We ran AM05 on La3RhTe2 (I4/mmm) (keeping the La3RhSe2 lattice) and found that its N(E) within ~0.2 eV of EF is 0.844 states/eV per atom.